We ran r²SCAN on a (100)-oriented surface of RbMnP (P4/nmm, tetragonal) (13.4 Å thick) (remark: doubtful) and found that its DOS within ~0.2 eV of E_F is 0.562 states/eV per atom and its degree of spin polarisation around E_F is -2.90 %. We ran r²SCAN on the (001) surface of Pd8InGa2 (Immm) (6.1 Å film) and found that its DOS within ~0.2 eV of E_F is 0.520 states/eV per atom.